crystal & symmetry & system & method & remark & energy of formation [eV] \\
\hline
Mg2TiRh4In & P4/mmm & neutral Ti vacancy, 32-atom cell, from the pure elements & PET-MAD-S 1.6 (machine-learned potential) & - & 4.34 \\
monoclinic nickel monoboride & C2/c & neutral H in an interstitial position, 32-atom cell, B-rich & PET-OMAD-S (machine-learned potential) & - & 1.13 \\
rhombohedral Ti₈CN₄ & R3̄m & neutral Ti vacancy (3-fold site), 26-atom cell, from the pure elements & HSE06 & doubtful: it includes the strain energy of another functional's geometry & 2.71 \\
rhombohedral Ti₄Rh₃ & R3̄ & neutral C in an interstitial position, 28-atom cell, Rh-rich & r2SCAN+D3(BJ)-ATM & - & -0.37 \\
trigonal BaZnS₂O₈ & P3̄ & neutral S vacancy, 36-atom cell, from the pure elements & HSE06 & - & 14.78 \\
cotunnite-type MnF2 & Pnma & neutral F vacancy (3-fold site), 24-atom cell, Mn-rich & HSE06 & not the ground state; doubtful: it includes the strain energy of another functional's geometry & 1.35 \\
tetragonal Rb₂MoBr₅I & I4mm & neutral I antisite on the Br site (5-fold site), 36-atom cell, from the pure elements & r2SCAN & - & 0.53 \\
TaSe2H & R3m & neutral Se vacancy (site 2 of 2), 28-atom cell, from the pure elements & rev-vdW-DF2 & - & 2.64 \\
trigonal Hf₂ZrC₂N & P3̄m1 & neutral Zr antisite on the Hf site, 24-atom cell, from the pure elements & HSE06 & doubtful: it includes the strain energy of another functional's geometry & 0.02 \\
tetragonal TaIr₃Al₂ & P4/mmm & neutral Ir vacancy (13-fold site), 24-atom cell, from the pure elements & MS-B86bl & doubtful: it includes the strain energy of another functional's geometry & 2.97 \\
orthorhombic InGa₃P₃As & Amm2 & neutral As vacancy, 32-atom cell, from the pure elements & PBEsol & - & 3.34 \\
tetragonal FePd₆Al & P4/mmm & neutral Fe vacancy, 32-atom cell, from the pure elements & MACE-MPA-0 (machine-learned potential) & - & 1.41 \\